Calculated properties

Q: What does transition-state theory on rev-vdW-DF2//r²SCAN+rVV10 give for the reaction GaMe3 → GaMe2* + Me* (GaMe3 = trimethylgallium) on a-HfO2 with a surface OH coverage of 6.7 per nm² (at a gas pressure of 10 Pa, in a 1.19 nm² simulation cell) (remark: this method missed its lab check on sticking probabilities; one patch of a glass that a learned potential made; the product can fall back, so it assumes a further step that takes 1 s; with estimated vibrations)?
A: The log10(net TOF / s⁻¹) at 150 °C, without competing reactions is -8.5, the log10(net TOF / s⁻¹) at 250 °C, without competing reactions is -9.7, the log10(net TOF / s⁻¹) at 350 °C, without competing reactions is -10.6 and the log10(net TOF / s⁻¹) at 450 °C, without competing reactions is -11.2.

Q: What does r²SCAN give for an O vacancy holding one H in amorphous In-Ga-Zn oxide (In:Ga:Zn = 1:4:1) (mean over sites) (remark: a learned potential made the glass; not checked against measurements; leaves out levels buried in the valence band, so may be too shallow; some of its traps are shallow in r2SCAN, and may ionise in a larger cell)?
A: The filled Kohn-Sham defect level relative to the conduction band minimum, charge -1 is -0.57 eV.

Q: What does harmonic transition-state theory on RPBE//rev-vdW-DF2 give for the reaction Ru(cymene)(tmm)* → Ru(cyclo[C(CH(CH3)2)CHCHC(CH2)CHCH])(tmm)* + H* on Ru(0001) precovered with 10.1 H per nm² (1.59 nm² cell, cymene: p-cymene, tmm: trimethylenemethane) (remark: the search may have missed a lower arrangement of the layer; any barrier to entering the layer is left out; may be too fast, as any rise to the separated fragments isn't counted)?
A: The common logarithm of the reaction probability per surface collision from the gas phase at 300 °C, layer blocking not included is -20.1.

Task: estimate the DD-RSH-CAM result for interstitial B in rutile GeO2 (space group P42/mnm) (remark: a lower state may be missing; the host's gap may be too wide; this method missed its lab check).
Answer: charge-state transition level (3+/1+) referenced to the VBM 4.37 eV and charge-state transition level (3+/1+) under the CBM 0.86 eV

Q: What does rev-vdW-DF2 give for SiF4 adsorbed on the W (110) facet (remark: this method missed its lab check)?
A: The adsorption energy, with more negative values meaning stronger binding is -0.22 eV and the formation energy E_f with respect to gaseous HF, SiH4 and H2 is -5.37 eV.

Task: estimate the HSE06 on r²SCAN geometries result for an O atom (bonded to 1 In and 3 Zn at 1.93 to 2.14 Å) in amorphous indium gallium zinc oxide with an atomic ratio of In:Ga:Zn = 4:2:3 (quenched sample no. 6, free of defects) (remark: such values missed their lab check; a learned potential made the glass).
Answer: ¹⁷O C_Q -1.78 MHz

Q: What does LC-ωPBE-D3(BJ)/SMD//B3LYP-D4 give for Si-O bond breaking by F⁻(aq) in SiO2 modeled as a SiF3-OSiF3 cluster (3 additional explicit water molecules, 1 M etchant, associative mechanism) (remark: this method missed its lab check)?
A: The ΔG‡ at 25 °C (maximum rise in G from the reactants or any prior minimum) is 40.4 kJ/mol and the per-bond log10 TST rate (rate in s⁻¹) for 1 M etchant at T = 25 °C is 5.7.

Task: estimate the r²SCAN ΔSCF on r²SCAN+rVV10 geometries result for a C atom (in C2H5Al; bonded to 2 H, C and Al) of the adsorbed product of the step O-H* + O-AlEt2* → (O)2AlEt* + C2H6 (earlier: AlEt3 monomer binds at O-H and loses Et as C2H6) on amorphous SiO2 with 4.1 OH per nm² (coverage 0.69 per nm²) (remark: its lab check passed, but had no case like this; one small patch, and a learned potential made the glass; the surface is metastable, as it has a lower form; the product may have lower forms).
Answer: C 1s binding energy (referenced to the vacuum level of the adsorbate-free surface, calibrated to one measured line) 290.07 eV

Task: estimate the r²SCAN+rVV10 result for a surface Co atom (bonded to 9 Co, and to C and N of the adsorbate; level with the adsorbate-free surface's top heavy atom) beside the adsorbed product of the step aniline → NHPh* + H* (aniline dissociates at a bond to H) on uncovered (0001) face of cobalt (at a coverage of 1.19/nm²) (remark: the product may have lower forms).
Answer: smallest bond length d(Co–Co) 2.39 Å, length of the longest cobalt–cobalt bond 2.55 Å, surface–adsorbate Co–C bond length 1.98 Å and surface–adsorbate Co–N bond length 2.23 Å

Q: What does r²SCAN ΔSCF give for a Mg_B center in h-boron nitride (at the measured lattice, charge -1, atom: B with 3 N at 1.38 to 1.48 Å, 2.5 Å from the defect) (remark: such values missed their lab check, which had only other elements)?
A: The B 1s core-level binding energy shift from the defect-free crystal is -1.70 eV, the initial-state contribution to the B 1s core-level shift relative to the perfect crystal is -1.70 eV and the final-state contribution to the B 1s core-level shift relative to the perfect crystal is 0.00 eV.

Q: What does PBE0-D3(BJ) give for gaseous MoF5(NHtBu)?
A: The minimum Mo-F distance from the central atom to a ligand is 1.829 Å, the upper end of the range of central Mo to ligand F distances is 1.844 Å, the R(Mo-N), central atom-ligand is 1.912 Å, the intrinsic atomic orbital (IAO) charge of the central Mo atom is 2.19 e and the central-atom Mo charge from Bader charge analysis is 3.10 e.

Q: What does RPBE on rescaled rev-vdW-DF2 geometries give for S in place of one Ni atom in the top plane of the ferromagnetic Ni(111) surface (remark: the same calculation in rev-vdW-DF2 missed its lab check on pure metals)?
A: The ΔE_subst with H2S(g) → S + H2(g) as the S source and ferromagnetic Ni(s) as the Ni sink is -0.50 eV and the segregation energy E_seg with respect to the same type of site at a depth of 4.0 Å (negative if this site is favoured) is -1.45 eV.

Task: estimate the TASK on r²SCAN+rVV10 geometries result for 2H-WSe2 (P63/mmc) with Nb on 12.5% of the W sites (2.0×10²¹ cm⁻³) (bulk layered crystal, periodic array of neutral dopants, at the undoped r2SCAN+rVV10 lattice, no spin-orbit coupling) (remark: the same calculation in HSE06 missed its lab check).
Answer: optical effective mass along c of the undoped host in the rigid-band approximation at the same hole concentration 1.58 m0 and m*_opt ⊥ c (rigid-band model of the undoped host at the same hole density) 0.708 m0

Task: estimate the r²SCAN result for silicon carbide (space group P6_3mc) (polytype 4H, laterally constrained uniaxial deformation normal to (0001)).
Answer: initial uniaxial-strain modulus 578 GPa

Task: estimate the r²SCAN result for wurtzite AlN with Ca on 8.33% of the cation sites and Si on 8.33% of the cation sites ((0001) film at -2% biaxial strain, one quasi-random Al40Ca4Si4N48 cell, single domain) (remark: the same calculation in r2SCAN+rVV10 missed its lab check).
Answer: clamped-film piezoelectric coefficient d33,f along the film normal 2.84 pm/V

Task: estimate the r²SCAN+rVV10 result for an unsupported (100) nanosheet comprising 8 cationic layers of t-Hf0.5Zr0.5O2 (P42/nmc) (indices based on a 3.6 × 3.6 × 5.2 Å unit cell, alternating Hf/Zr layers, 3 substitution(s) of 2 F for one O per 37 Å² on each side) (remark: not checked against measurements; it may have no barrier to the lower form; only metastable).
Answer: mean bond length of F bound to 3 cations (inside the film) 2.27 Å and mean Bader charge of F bound to 3 cations (inside the film) -0.80 e